{"formula": "Ce3TiSb5", "sg": "P63/mcm, no. 193", "case": "(10-11) facet, terminated by TiSb2 over Ce", "xc": "r2SCAN+rVV10", "work function φ [eV]": 4.36}
{"formula": "SrMgGa3", "sg": "I-4m2, no. 119", "case": "(101) facet, terminated by half a layer of Sr over Mg", "xc": "r2SCAN", "work function φ [eV]": 2.88}
{"formula": "TlAgO2", "sg": "R-3m", "case": "(10-11) surface, ending in half a plane of Tl over O", "xc": "r2SCAN", "work function φ [eV]": 4.98}
{"formula": "Pd5ZnSe", "sg": "P4/mmm, no. 123", "case": "(100) facet, terminated by half a layer of Pd2Zn over Pd3Se", "xc": "r2SCAN", "work function φ [eV]": 4.75}
{"formula": "Ta5Si", "sg": "Cmmm, no. 65", "case": "(110) facet, terminated by Ta over Ta and Ta", "xc": "r2SCAN", "work function φ [eV]": 4.03}
{"formula": "Sc8CO3N3", "sg": "R-3m, no. 166", "case": "(01-12) facet, terminated by Sc4CON over Sc4O2N2", "xc": "r2SCAN", "work function φ [eV]": 2.54}
{"formula": "Sc6Pd5Ge", "sg": "Immm, no. 71", "case": "(011) facet, terminated by half a layer of Ge over Sc", "xc": "r2SCAN", "work function φ [eV]": 3.51}
{"formula": "Ba3MnN3", "sg": "P63/m, no. 176", "case": "(10-10) facet, terminated by Ba over N", "xc": "r2SCAN", "work function φ [eV]": 2.26}
{"formula": "U2SbN2", "sg": "I4/mmm, no. 139", "case": "(001) facet, terminated by half a layer of Sb over U", "xc": "r2SCAN", "work function φ [eV]": 5.11}
{"formula": "YbRu3B2", "sg": "P6/mmm, no. 191", "case": "(11-20) facet, terminated by half a layer of Ru over YbRuB2", "xc": "r2SCAN", "work function φ [eV]": 3.93}
{"formula": "Nb10Si7", "sg": "P-31m", "case": "(0001) surface, ending in half a plane of Nb2Si over 3 Si", "xc": "r2SCAN", "work function φ [eV]": 3.74}
{"formula": "MgSi2B12", "sg": "Pnma", "case": "(101) surface, ending in B over SiB3", "xc": "r2SCAN", "work function φ [eV]": 4.25}
{"formula": "La8CoRuRh2", "sg": "P2/m", "case": "(010) surface, ending in half a plane of La2Rh over La2Ru", "xc": "r2SCAN", "work function φ [eV]": 2.65}
{"formula": "V3Al", "sg": "Pm-3n", "case": "(110) surface, ending in half a plane of V over V", "xc": "r2SCAN", "work function φ [eV]": 4.00}
{"formula": "ZrCoGa", "sg": "P-62m, no. 189", "case": "(10-10) facet, terminated by ZrCoGa over Ga", "xc": "r2SCAN", "work function φ [eV]": 4.23}
{"formula": "LaMg2Al9", "sg": "R-3m, no. 166", "case": "(0001) facet, terminated by half a layer of Mg over Al", "xc": "r2SCAN", "work function φ [eV]": 4.03}
{"formula": "AgTe3", "sg": "Im-3m, no. 229", "case": "(110) facet, terminated by AgTe over 2 Te", "xc": "r2SCAN+rVV10", "work function φ [eV]": 4.50}
{"formula": "Ge3N4", "sg": "P31c", "case": "(10-10) surface, ending in 2 Ge over N", "xc": "r2SCAN", "work function φ [eV]": 6.15}
{"formula": "YZnSn", "sg": "P63/mmc, no. 194", "case": "(10-14) facet, terminated by Zn over Sn", "xc": "r2SCAN", "work function φ [eV]": 4.16}
{"formula": "CeYb3S6", "sg": "P21/m", "case": "(001) surface, ending in S over S and Ce", "xc": "r2SCAN+rVV10", "work function φ [eV]": 5.67}
{"formula": "lanthanum nickel carbide", "sg": "Amm2, no. 38", "case": "(011) facet, terminated by Ni over C", "xc": "r2SCAN", "work function φ [eV]": 3.84}
{"formula": "Ca3Pd2Ag", "sg": "P4/mmm, no. 123", "case": "(001) facet, terminated by Ca over Pd, Ca and Pd", "xc": "r2SCAN", "work function φ [eV]": 2.88}
{"formula": "Zr5Sb3P", "sg": "P63/mcm, no. 193", "case": "(0001) facet, terminated by ZrP (out of Zr2P) over Zr3Sb3", "xc": "r2SCAN", "work function φ [eV]": 3.64}
{"formula": "HfFeSi", "sg": "Pnma, no. 62", "case": "(100) facet, terminated by Fe over Si", "xc": "r2SCAN", "work function φ [eV]": 4.41}
{"formula": "LaScRh2Ga2", "sg": "P-3m1, no. 164", "case": "(10-10) facet, terminated by half a layer of LaSc over RhGa", "xc": "r2SCAN", "work function φ [eV]": 2.91}
{"formula": "Cu2MnAlSe4", "sg": "I-4", "case": "(101) surface, ending in half a plane of Cu over Se", "xc": "r2SCAN", "work function φ [eV]": 5.81}
{"formula": "Y5Al3C4", "sg": "P4/mbm, no. 127", "case": "(100) facet, terminated by C over C and Al", "xc": "r2SCAN", "work function φ [eV]": 3.39}
{"formula": "Ba2Pd3AgIn4", "sg": "P-4m2, no. 115", "case": "(100) facet, terminated by BaPdAgIn2 over BaPd2In2", "xc": "r2SCAN", "work function φ [eV]": 3.53}
{"formula": "PdAl2", "sg": "Fm-3m, no. 225", "case": "(100) facet, terminated by Pd over 2 Al", "xc": "r2SCAN", "work function φ [eV]": 3.98}
{"formula": "Pt2ZrIn", "sg": "Fm-3m", "case": "(110) surface, ending in Pt2ZrIn over Pt2ZrIn", "xc": "r2SCAN", "work function φ [eV]": 4.21}
{"formula": "Pd9Te4", "sg": "P21/c", "case": "(010) surface, ending in 2 Pd over Pd", "xc": "r2SCAN", "work function φ [eV]": 4.72}
{"formula": "Sc3IrGa3Si2", "sg": "P-62m, no. 189", "case": "(0001) facet, terminated by Ga3Si2 over Sc3Ir", "xc": "r2SCAN", "work function φ [eV]": 5.02}